Calculated properties

According to LDA, rhombohedral BiAlO₃ (space group R3c) has a ΔE_f of -2.52 eV/atom. According to PBE+D3, rhombohedral Bi1 Sb3 Se1 Te5 (space group R3m) (remark: doubtful: it includes the strain energy of another functional's geometry) has a ΔE_f of -0.17 eV/atom. According to PBE, orthorhombic ordered Na₀.₅Li₀.₅Ni₃Ge₂ (space group Immm) has a ΔE_f of -0.26 eV/atom. According to PBEsol, hexagonal Rh1 Ru9 (space group P-6m2) has a ΔE_f of 0.00 eV/atom. According to LDA, trigonal As1 Cd2 Cl1 (space group P3m1) has a ΔE_f of -0.37 eV/atom. At the LDA level, monoclinic Cr1 Mo3 N2 (space group C2/m) shows a ΔE_f of -0.57 eV/atom. According to PBE, trigonal Hf1 Hg1 N1 Sb1 (space group P3m1) has a ΔE_f of 0.23 eV/atom. According to PBEsol, orthorhombic lithium metatantalate (space group Pnma) has a ΔE_f of -2.68 eV/atom. In the lab, LiTaO3 (hexagonal, R3c) shows a formation enthalpy of -1419.2 kJ/mol, or -2.9418 eV/atom (298 K). At the PBE level, trigonal C2 Mo1 Si1 (space group P3m1) shows a ΔE_f of 0.15 eV/atom. According to LDA, Zr2TiMoSe8 (space group P2/m) (remark: doubtful: it includes the strain energy of another functional's geometry) has a ΔE_f of -1.03 eV/atom. According to PBE, trigonal ordered Ga₀.₅Al₀.₅N (space group P3m1) (remark: doubtful: it includes the strain energy of another functional's geometry) has a ΔE_f of -0.82 eV/atom. At the PBEsol level, trigonal La1 Li1 O9 Sr1 Zr3 (space group P3m1) (remark: doubtful: it includes the strain energy of another functional's geometry) shows a ΔE_f of -3.33 eV/atom.